Computed values

RuTi (#221), Mn diffusion via vacancies, substitutional on the Ti site, paired with V_Ti
functional: DFT (r2SCAN)
q<sub>Bader</sub>(Mn) at the transition state: 0.63 e
m_Mn at the TS: 3.81 μB
relaxation volume at the saddle point: -1.6 Å^3
closest Mn-Ru contact in the saddle-point configuration: 2.66 Å
closest Mn-Ti contact in the saddle-point configuration: 3.00 Å

AlN(10-10) with OH singly capping each uppermost Al and H singly capping each uppermost N, 1.1 OH per nm² of which are substituted by Br, 0.93 nm² surface cell
functional: r2SCAN+rVV10
remark: the starting surface has a lower form
avg. Bader partial charge prior to modification, surface Al binding 1 added Br: 2.52 e
⟨q<sub>Bader</sub>⟩ after modification, surface Al coordinated by 1 added Br: 2.48 e
starting mean length of the surviving Al–N back bonds at surface Al to which 1 added Br will be bonded: 1.893 Å
average length of the unbroken Al–N back bonds after surface modification, for surface Al atoms with 1 added Br attached: 1.882 Å

HfZrO4 (Pc), La on Hf's site next to interstitial H, polar orthorhombic phase, Hf and Zr in alternate (001) planes, charge +1, spin 1/2, about C1 symmetry, nucleus: H with 1 O at 0.98 Å, 1 Zr at 2.41 Å, 1 Hf at 2.47 Å and 1 La at 2.92 Å, part of the defect, 5.01 Å from the atom with the most spin
functional: r2SCAN on HSE06 geometries
remark: a lower, rearranged state exists
isotropic ¹H HFCC a<sub>iso</sub>: 0.02 MHz
axial component b of the ¹H hyperfine tensor (with A∥ = a + 2b): 0.45 MHz
atomic spin population (Voronoi partitioning): 0.000 electrons

a shorted capacitor of wurtzite GaN (0001) between VO2-ended SrVO3(001) electrodes, 8 cation planes thick, cubic perovskite SrVO3 strained to fit the film, abrupt single-domain model
functional: r2SCAN+rVV10
remark: not checked against measurements; an electrode reconstructed; a band edge is near the Fermi level in r2SCAN+rVV10, so carriers may spill into the film
zero-field surface-normal polarization of the local structure at mid-thickness (layered hexagonal P6₃/mmc phase taken as P = 0): 129.7 μC cm⁻²

reaction MoO<sub>2</sub>Br<sub>2</sub>* → MoO<sub>2</sub>Br* + Br* on Si-terminated tetragonal MoSi<sub>2</sub>(112) precovered with 6.5 CH<sub>3</sub> per nm², surface cell area 1.24 nm²
functional: harmonic transition-state theory on rev-vdW-DF2
remark: this method missed its lab check on clean surfaces' barriers; the layer has a lower arrangement that the search missed; the saddle has no imaginary mode on a rigid slab; the surface itself rearranges; the layer rearranges into a higher form than its reference, and a lower one may exist; may include a further rebuilding of the surface; may be too fast, as any rise to the separated fragments isn't counted
base-10 logarithm of the reaction probability per incident gas molecule at 300 °C, if not blocked by the layer: 0.0

zinc-blende GaAs (F-43m), Ga on As's site next to interstitial Li, charge -1, C3v symmetry
functional: HSE06 at r2SCAN's lattice
shortest Li–Ga bond length at the defect (64-site supercell, single k-point): 2.443 Å

P in place of Ru at the Σ = 7 (321) symmetric tilt grain boundary (tilt axis [-111]) in CsCl-type RuAl, Ru substitutional site, 1.2 Å off the boundary plane, 1 solute/1.00 nm²
functional: DFT (r2SCAN)
remark: not checked against measurements
segregation energy relative to a substitutional site in bulk RuAl (negative = favorable segregation): -1.10 eV

AlH(CH<sub>3</sub>)<sub>2</sub>(a) → Al(CH<sub>3</sub>)<sub>2</sub>(a) + H(a) on Al-terminated Al<sub>3</sub>Ti(110) predosed to a coverage of 10.0 Cl atoms/nm², surface cell area 1.4 nm²
functional: harmonic transition-state theory on r2SCAN+rVV10//rev-vdW-DF2
remark: the same calculation in rev-vdW-DF2 missed its lab check on clean surfaces' barriers; the surface itself rearranges; the layer rearranges into a lower form than its reference; an adsorbed state may be short-lived; the layer has a lower arrangement that the search missed; the barrier may be far too high, as the path may not begin at the reactant's lowest pose; the saddle has no imaginary mode on a rigid slab; may include a further rebuilding of the surface
log10 k<sub>b</sub> (s⁻¹ per site, unit coverages) at 300 °C: 1.5

amorphous In-Ga oxide (In:Ga = 1:5), O atom (bonded to 3 Ga; to 4 Ga without the defect; 2.21 Å from the defect) at an O vacancy holding one H (charge +1; as H on metal; the missing O was bonded to 3 Ga; nearest metals Ga at 1.9 Å, Ga at 2.2 Å, Ga at 2.5 Å, Ga at 3.4 Å and Ga at 3.4 Å)
functional: DFT (r2SCAN)
remark: not checked against measurements; a learned potential made the glass; includes a lasting rearrangement of the glass; without the cell's charged background, about 0.2 eV higher per unit of positive charge; with the core hole its sign may differ
initial-state ΔBE(O 1s) vs. the O mean in the defect-free film: 0.86 eV
O 1s binding energy shift without final-state effects, relative to the same atom in the absence of the defect: 0.60 eV

4H-silicon carbide (#186), P-for-C substitution next to a Sc-for-Si substitution (PC–ScSi), on the quasi-cubic site of C and the quasi-cubic site of Si, net spin 1 μB at charge +1 and 0 μB at charge 0
functional: hybrid DFT (HSE06)
(+/0) donor level above the valence band: 0.30 eV
(+/0) donor level below the conduction band: 2.84 eV

clean (100) surface of Si<sub>0.5</sub>Ge<sub>0.5</sub> with a p(2×2) arrangement of buckled dimers, one impact of a neutral 35 eV Ar atom, θ<sub>in</sub> = 0°, aimed 0.1 Å from the midpoint of the largest gap between the top atoms, along a line 0.51 Å from Ge 2.9 Å deeper than the top and 1.52 Å from Ge 4.3 Å deeper than the top, surface at 0 K
functional: RPBE on r2SCAN geometries
remark: not checked against measurements; not converged with the k-mesh; one trajectory, not a mean
E<sub>final</sub> − E<sub>initial</sub> (relaxed slab + outgoing species at rest vs. untouched slab + free projectile): 3.51 eV

Mo(N(CH3)2)4 adsorbed on Mo(110) precovered with 5.7 CH3 per nm², surface cell area 1.75 nm²
functional: RPBE//rev-vdW-DF2
remark: the same calculation in rev-vdW-DF2 missed its lab check on clean surfaces
ΔE<sub>ads</sub> (negative for stable adsorption): 3.51 eV

NH-precovered Rh(111) (5.7 NH per nm²) with adsorbed RhH(PF<sub>3</sub>)<sub>4</sub>, surface cell area 1.57 nm²
functional: rev-vdW-DF2
remark: an adsorbed state may be short-lived
d<sub>min</sub>(Rh_ads-Rh_surf): 2.86 Å
shortest interfacial P–Rh bond, adsorbate P to surface Rh: 2.26 Å
shortest interfacial F–Rh bond, adsorbate F to surface Rh: 2.40 Å
shortest interfacial H–Rh bond, adsorbate H to surface Rh: 1.76 Å
maximum Rh–P bond distance in the adsorbate: 2.45 Å
maximum F–P bond distance in the adsorbate: 1.70 Å

(111) face of bare nickel, ordered monolayer of the carboxylic acid C12H24O3 (R-COOH → RCOO* + ½ H2, R = 11-hydroxyundecyl), surface density 4.81 molecules per nm², 1 in each cell
functional: optB88-vdW on rev-vdW-DF2 geometries
remark: not checked against measurements; uncertain by about 0.2 μB
coating-induced spin moment change of the ferromagnetic slab: 0.2 μB per molecule

amorphous indium gallium oxide with an atomic In:Ga ratio of 3:1, O atom (bonded to 2 In and 1 Ga; 2.78 Å from the defect) at an O vacancy holding two H (charge 0; as two H on metals; the missing O was bonded to 2 In and 2 Ga; nearest metals Ga at 1.8 Å, In at 2.3 Å, Ga at 2.5 Å, In at 2.6 Å and Ga at 3.5 Å)
functional: DFT (r2SCAN)
remark: such values missed their lab check; a learned potential made the glass
nuclear quadrupole coupling constant C_Q of ¹⁷O: 4.87 MHz
asymmetry parameter of the nuclear quadrupole interaction: 0.14

a-SiO<sub>2</sub> with 4.1 surface OH sites per nm², band of the O-H stretch of hydrogen-bonded OH bonded to Si (the higher in wavenumber of 2 such; one mode per cell) at the reacting site before the step O-H* + SiMe3(NC4H8) → O-SiMe2(NC4H8)* + CH4, cell area 1.5 nm²
functional: rev-vdW-DF2
remark: such values missed their lab check in r2SCAN+rVV10; one small patch, and a learned potential made the glass
ω<sub>harm</sub>: 3443 cm^-1

aqueous [Ni(HO2)(H2O)5]²⁺, octahedral, quartet, ligand bound by 1 O, protonated at O; ligand, in any protonation state: peroxide
functional: B3LYP-D4/C-PCM with 12 explicit outer waters
remark: a ligand is largely a radical, so the oxidation state is only formal
mean Ni–O_ligand bond distance: 2.119 Å
mean Ni–O(water) bond distance: 2.091 Å
number of hydrogen bonds accepted from the solute by outer-shell water molecules: 10
count of accepted hydrogen bonds from outer-sphere water: 4

silicon (#227), interstitial Au at the Frank partial of interstitial type, Burgers vector 1/3⟨111⟩, line along ⟨110⟩, fault plane (111), core structure: 5/7 ring, with every atom fourfold, one defect per 15.4 Å of line
functional: dielectric-dependent r2SCAN hybrid on r2SCAN geometries
remark: the same calculation in r2SCAN missed its lab check
defect–dislocation binding energy for q = +1, positive for attraction: 2.02 eV

OH-terminated m-ZrO<sub>2</sub>(-111) (4.5 bridging OH nm⁻²), surface O atom (bonded to 2 H and Zr; donating an H bond to Se; 1.0 Å above the adsorbate-free surface's top heavy atom) beside reacted H2Se (split into HSe (on Zr) and H (on O)), adsorbate coverage of 0.75 per nm²
functional: r2SCAN ΔSCF on r2SCAN+rVV10 geometries
remark: its lab check passed, but had no case like this; other products may be lower
binding energy E<sub>b</sub> of the oxygen 1s level with respect to the vacuum level of the surface without adsorbates (calibrated to one measured line): 538.06 eV
ΔE<sub>B</sub>(O 1s) relative to the substrate line: 3.40 eV
ΔBE_initial(O 1s) vs. substrate peak: 1.63 eV
final-state component of the O 1s CLS (referenced to the substrate line): 1.77 eV

cubic (zinc blende) Al<sub>0.75</sub>Sc<sub>0.25</sub>N with 2.08% cation substitution by Hf and 2.08% anion substitution by C, no applied stress, one SQS realization with cell contents Al<sub>35</sub>Sc<sub>12</sub>HfCN<sub>47</sub>
functional: r2SCAN+rVV10
unit-cell volume per cation site: 22.88 Å^3

quartz-type germanium oxide, Mg-for-Ge substitution (MgGe), charge +1, spin 3/2, about C2 symmetry, nucleus: O with 1 Ge at 1.82 Å and 1 Mg at 1.97 Å, with the most spin, mean of 2 alike
functional: hybrid DFT (HSE06)
remark: a lower, rearranged state exists; the ground state is unsure
¹⁷O principal hyperfine coupling constant (smallest in magnitude): 29.5 MHz
intermediate-magnitude principal value of the ¹⁷O hyperfine tensor: 30.3 MHz
principal component of A(¹⁷O) with the largest absolute value: -104 MHz
A<sub>iso</sub>^core(¹⁷O): 37.7 MHz

the gas-phase ligand exchange ZrHF3 + BH3 → ZrH2F2 + BH2F
functional: collision-limit rate theory on ωB97M-V//ωB97X-D3(BJ)
remark: not checked against measurements; no saddle was found, and the real rate may be far lower; the pair may be trapped as a complex
base-10 logarithm of an upper limit to the limiting high-pressure rate constant k<sub>∞</sub> in cm³ molecule⁻¹ s⁻¹ at 100 °C: -19.9
base-10 logarithm of an upper limit to the limiting high-pressure rate constant k<sub>∞</sub> in cm³ molecule⁻¹ s⁻¹ at 200 °C: -17.5
base-10 logarithm of an upper limit to the limiting high-pressure rate constant k<sub>∞</sub> in cm³ molecule⁻¹ s⁻¹ at 300 °C: -15.9
base-10 logarithm of an upper limit to the limiting high-pressure rate constant k<sub>∞</sub> in cm³ molecule⁻¹ s⁻¹ at 400 °C: -14.8

monoclinic hafnium dioxide (#14), Si-for-Hf substitution next to a vacancy on the O sublattice (SiHf–VO), O site with 3 Hf ligands, mean bond length 2.08 Å, net spin moment 1 μB when the charge is +1 and 0 μB when it is 0, metastable geometry at charge 0
functional: HISS
remark: one charge is never the lowest (negative U)
configuration-coordinate difference ΔQ between the q = +1 and q = 0 equilibrium geometries: 3.75 amu^½ Å
largest atomic displacement between the +1 and 0 charge states: 0.21 Å

reaction Ni(tmeda)Cl2* → Ni(tmeda)Cl* + Cl* on Al/Ni-terminated NiAl(110) precovered with 7.3 CH3 per nm², 1.64 nm² cell, tmeda: tetramethylethylenediamine
functional: harmonic transition-state theory on rev-vdW-DF2
remark: this method missed its lab check on clean surfaces' barriers; only an estimate, as no saddle converged; may be too fast, as any rise to the separated fragments isn't counted
base-10 logarithm of the forward reaction rate constant in s⁻¹ at 200 °C: 6.3
base-10 logarithm of the forward reaction rate constant in s⁻¹ at 300 °C: 7.4
base-10 logarithm of the forward reaction rate constant in s⁻¹ at 400 °C: 8.2

Nb on one N site 2.1 Å below the TiN(100) surface
functional: RPBE on rescaled rev-vdW-DF2 geometries
remark: the same calculation in rev-vdW-DF2 missed its lab check on pure metals; metastable, as a structure with a displaced host atom lies over 1 eV lower
replacement energy of N by Nb, with solid Nb as the Nb source and gaseous NH<sub>3</sub> minus 3/2 H<sub>2</sub> as the N reservoir: 10.20 eV
segregation energy ΔE<sub>seg</sub> referenced to a like site 4.3 Å beneath the surface (negative values favour this site): 0.36 eV

a-InGaZnO<sub>4</sub> with 6.9 surface OH sites per nm², band of the antisymmetric C-H stretch of CH3 bonded to Al (4 modes per cell) at the reacting site before the step O-H* + O-AlMe2* → (O)2AlMe* + CH4 (earlier: AlMe3 monomer binds at O-H and loses Me as CH4), cell area 1.2 nm²
functional: r2SCAN+rVV10
remark: not checked against measurements; one small patch, and a learned potential made the glass; noisy force constants
IR intensity per cell with the field normal to the surface: 23 km/mol

interstitial H atom in the vicinity of the a-La<sub>2</sub>O<sub>3</sub>/a-SiO<sub>2</sub> interface, 1.8 Å inside a-La<sub>2</sub>O<sub>3</sub> from interface 2, coordinated by 1 O (q = +1) or 3 La (q = -1)
functional: hybrid DFT (HSE06)
remark: one site in one model
M<sub>tot</sub> (spin) for charge state -1: 0.00 μB
length of the shortest bond formed by the H atom, with La, charge state -1: 2.267 Å
IAO-based partial atomic charge on H at total charge -1: -0.25 e

formation of Ta(CH<sub>2</sub>)(CH<sub>3</sub>)<sub>2</sub>Cl<sub>2</sub> and HCl from Ta(CH<sub>3</sub>)<sub>3</sub>Cl<sub>2</sub> and a free Cl atom via gas-phase abstraction
functional: ωB97X-D3(BJ)
ΔS‡(298 K, 1 bar) relative to separated reactants on the doublet surface: -116.1 J/(mol K)
change in zero-point energy on going from the free reactants to the doublet transition state: -16.5 kJ mol⁻¹

β-Si3N4 (P63/m), P on Si's site next to a vacancy of N, on the N site with 3 Si neighbours at a mean 1.74 Å, net spin 0 μB at charge +2 and 1 μB at charge +1
functional: hybrid DFT (HSE06)
remark: one charge is never the lowest (negative U); one vibration describes it poorly; such values missed their lab check
Huang–Rhys factor in charge state +2, starting from the geometry of charge state +1: 38
effective phonon energy ħΩ in charge state +2, along the +2/+1 configuration coordinate: 48 meV
Huang–Rhys factor in charge state +1, starting from the geometry of charge state +2: 26
effective phonon energy ħΩ in charge state +1, along the +2/+1 configuration coordinate: 32 meV
luminescence band width at 0 K for capture of an electron by the defect with charge +2: 0.40 eV

amorphous In-Ga-Zn oxide (In:Ga:Zn = 4:1:1), Ga atom (bonded to 5 O at 1.83 to 2.14 Å), defect-free, quenched sample 7
functional: r2SCAN with semicore states
remark: such values missed their lab check; a learned potential made the glass
⁷¹Ga C_Q: -16.2 MHz

cerium-doped Ga<sub>2</sub>O<sub>3</sub> in the α (R-3c) phase (Ce on 3.12% of Ga sites, 1.3×10²¹ Ce atoms per cm³), periodic charge-neutral doping, pristine r2SCAN lattice constants, SOC not included
functional: DFT (r2SCAN)
remark: not checked against measurements; dopant states pin the Fermi level, so the carrier count is an estimate
Fermi energy referenced to the CBM (RBA, dopant-free host, same electron density): 0.554 eV
D(E<sub>F</sub>) for rigid bands of the pure host at matched electron density: 8.8e+20 per eV per cm³

decomposition of surface-bound HCOOH to surface-bound CHOH and O on Ir(211) with 1.8 coadsorbed CH<sub>2</sub>CHCH<sub>2</sub> per nm², surface cell area 1.09 nm²
functional: RPBE//rev-vdW-DF2
remark: any barrier to entering the layer is left out
energy of the activated complex relative to the reactant in the gas phase: 0.60 eV